Computed values

formula, space group, system, method, remark, result
Zr2Nb3CrN6, P3m1, spins alternating (10-10) planes, HSE03, -, computed bandgap 0.0 eV
HfNbSi2C4, P3m1, -, PET-OMat-S (machine-learned potential), -, atomic volume 13 Å^3/atom
PbGeSi3, Imm2, -, WC, doubtful: it includes the strain energy of another functional's geometry, E_form 0.2 eV atom⁻¹
Al4Cu2AsPSe4, C222, -, DFT (LDA), -, computed lowest direct bandgap 0.763 eV